LDA predicts that CsTlSnCl6 (cesium thallium tin chloride) (space group F-43m, cubic) has an effective mass of electrons of 0.50 m₀.
rev-vdW-DF2 gives HfSiTe4 (space group Cmc21, orthorhombic) (remark: doubtful) an effective mass of electrons of 0.33 m₀.
PBEsol gives the La-Ni-Ga compound LaNi4Ga (space group P-6m2, hexagonal) a near-Fermi-level density of states (DOS, window half-width ≈ 0.4 eV) of 0.687 states/eV per atom.
RPBE+D3 gives ordered GaP0.5Sb0.5 (11-20) (space group R-3m, rhombohedral) (thickness t = 5.6 Å) a near-Fermi-level density of states (DOS, window half-width ≈ 0.2 eV) of 0.578 states/eV per atom.